Computed values

Within DFT (r2SCAN), the point defect Sc(Hf) in zircon-type hafnium(IV) silicate (charge -1) (remark: such values missed their lab check, which had only other elements; the frozen core may make Hf's shifts 10 to 20% too large) is found to have an average change in hafnium 4f binding energy from its perfect-crystal value for 4 atoms 3.6 Å from the defect center (initial-state approximation) of -0.36 eV.
the aqueous cleavage of the Si-O bond of Si(OSiH3)(OH)2-OSiH3 (a cluster model of SiO2) by F⁻ (no further explicit waters, etchant at 1 mol/L, associative path) was studied in ωB97M-V/SMD//B3LYP-D4 (remark: this method missed its lab check; with so few waters the barrier may be far off), where its contribution of the gas-phase electronic energy to Δ‡G at T = 25 °C equals 13.5 kJ mol⁻¹, its solvation part of ΔG_act (continuum model, T = 25 °C) equals 34.4 kJ mol⁻¹, its zero-point component ΔE_ZPE of the Gibbs activation energy at 25 °C equals -4.3 kJ mol⁻¹, its thermal correction to ΔH‡ at 25 °C (ZPE not included) equals -0.4 kJ mol⁻¹ and its entropic component of the activation free energy (−TΔS, 25 °C) equals -0.2 kJ mol⁻¹.
Within DFT (r2SCAN), an O atom (bonded to 2 Ga and 1 Zn; 3.43 Å from the defect) at interstitial H (charge -1; as a hydroxyl; nearest metals Ga at 2.5 Å, Ga at 2.6 Å, Ga at 2.6 Å, In at 2.8 Å and In at 2.8 Å) in In-Ga-Zn oxide (amorphous, 3:2:1 metal atomic ratio) (remark: not checked against measurements; a learned potential made the glass; it may ionize in a larger cell; metals trap two of the electrons, and in HSE06 such forms are almost never as stable as charge +1; includes a lasting rearrangement of the glass; without the cell's charged background, about 0.2 eV higher per unit of positive charge; with the core hole its sign may differ) is found to have an O 1s BE shift (initial state only) vs. mean O BE of the defect-free film of 0.64 eV and an initial-state chemical shift of the O 1s XPS binding energy from the same atom's defect-free value of 0.09 eV.
Within ωB97M-V/C-PCM//B3LYP-D4, Si(OSiH3)(OH)F-OSiH3 + NH4⁺/F⁻ (aqueous Si–O cleavage, SiO2 cluster model) (3 further explicit waters, etchant at 1 mol/L, its parts already together, associative path) (remark: this method missed its lab check) is found to have a ΔG‡ at 25 °C (maximum rise in G from the reactants or any prior minimum) of 59.3 kJ mol⁻¹ and a log10 of the per-bond transition state theory rate in s⁻¹ at 25 °C with 1 M preformed etchant complex of 2.4.
Within HSE06 ΔSCF on r2SCAN+rVV10 geometries, a surface O atom (bonded to 2 Hf, and to Hf of the adsorbate; 0.1 Å below the adsorbate-free surface's top heavy atom; one of 2 alike) beside the adsorbed product of the step O-H* + O-Hf(C5H5)(NMe2)2* → (O)2Hf(C5H5)(NMe2)* + HNMe2 (earlier: HfCp(NMe2)3 binds at O-H and loses NMe2 as HNMe2) on hydroxylated monoclinic HfO2(001), with 7.6 bridging OH per nm² (coverage 0.95 per nm²) (remark: its lab check passed, but had no case like this; the product may have lower forms) is found to have a binding energy Eb of the oxygen 1s level with respect to the vacuum level of the surface without adsorbates (calibrated to one measured line) of 535.02 eV and an O 1s binding energy shift relative to the substrate peak of -0.29 eV.
Within r2SCAN+rVV10, the reaction AsH2C(CH3)3(g) + CH3* → AsHC(CH3)3* + CH4(g) (exchange with a surface group; the molecule's H atom bonds to the surface group's C atom, and the rest of the molecule stays on the surface) at a surface Ga atom on otherwise clean A-face GaAs(111) in the 2×2 reconstruction (a neighbouring As bears H, 1.66 nm² cell) is found to have a transition-state interatomic distance of the H–C bond made in the reaction of 1.44 Å, a TS bond length of the As–H bond that is cleaved of 1.84 Å, a TS bond length of the Ga–C bond that is cleaved of 2.20 Å and a lower bound on ν_imag at the transition state of 1159 cm⁻¹.
tetragonal Hf0.5Zr0.5O2 (P42/nmc) whose cation sites are 3.12% Al and 3.12% Gd and whose O sites are 1.56% vacant for charge compensation (stress-free, one quasi-random Hf15Zr15AlGdO63 cell) was studied in r2SCAN+rVV10 (remark: this method missed its lab check), where its relative energy with respect to the ferroelectric Pca2_1 phase equals 9.9 meV per formula unit.
Within DFT (r2SCAN), Zr interstitial in a-Pd80Si20 (relaxed from the largest voids, mean over sites) (remark: not checked against measurements; a learned potential made the glass) is found to have a solution energy referenced to bulk Zr of -1.41 eV.
the aqueous-phase oxidation of Ge(OH)2F-SiH3 (a cluster representing SiGe) at the Ge-Si bond by the HO2⁻ ion (3 further explicit waters, etchant at 1 mol/L, multistep oxidation) was studied in LC-ωPBE-D3(BJ)/SMD//B3LYP-D4 (remark: this method missed its lab check; no saddle was found, so a constrained structure stands in for it), where its ΔG_TS1 relative to the sum of the isolated reactants (Ge–O bond making, T = 25 °C) equals 14.2 kJ mol⁻¹.
the reaction SiCl4* → SiCl3* + Cl* on Ru/Si-terminated CsCl-type RuSi(110) precovered with 12.3 O per nm² (0.97 nm² cell) was studied in harmonic transition-state theory on rev-vdW-DF2 (remark: this method missed its lab check on clean surfaces' barriers; the surface itself rearranges; the layer rearranges into a lower form than its reference; an adsorbed state may be short-lived; the layer has a lower arrangement that the search missed; counts from the reactant's rearranged layer; the search may have missed a lower arrangement of the layer; may include a further rebuilding of the surface; only an estimate, as no saddle converged; may be too fast, as any rise to the separated fragments isn't counted; DFT didn't follow the whole path), where its log10 k_fwd (s⁻¹) at 200 °C equals -9.9, its log10 k_fwd (s⁻¹) at 300 °C equals -5.9 and its log10 k_fwd (s⁻¹) at 400 °C equals -3.1.
Within RPBE//rev-vdW-DF2, NH2 adsorbed on Ru(10-15) precovered with 0.6 cymene per nm² (1.69 nm² cell, cymene: p-cymene) (remark: the same calculation in rev-vdW-DF2 missed its lab check on clean surfaces; the search may have missed a lower arrangement of the layer) is found to have an energy of formation from NH3(g) and H2(g) of -0.72 eV.
Within LAK on r2SCAN geometries, an O atom (bonded to 2 In and 1 Ga; 3.20 Å from the defect) at interstitial H (charge -1; as H on metal; nearest metals In at 1.8 Å, In at 3.1 Å, In at 3.4 Å, In at 3.5 Å and In at 3.5 Å) in In-Ga-Zn oxide (amorphous, 4:1:1 metal atomic ratio) (remark: such values missed their lab check; a learned potential made the glass; usually not the lowest form at this charge) is found to have a C_Q(¹⁷O) of 4.70 MHz.